Within r²SCAN+rVV10, MgY3Ca3Se8 in R-3m, #166 is found to have a ΔH_f of -2.12 eV/atom. Sn6Rh4La in I-42m, #121 was studied in r²SCAN, where its ΔH_f equals -0.63 eV/atom. In6Ni4La in I-42m, #121 was studied in r²SCAN, where its ΔH_f equals -0.35 eV/atom. RhBa5I5 in C2/m, #12 was studied in r²SCAN+rVV10, where its ΔH_f equals -1.49 eV/atom.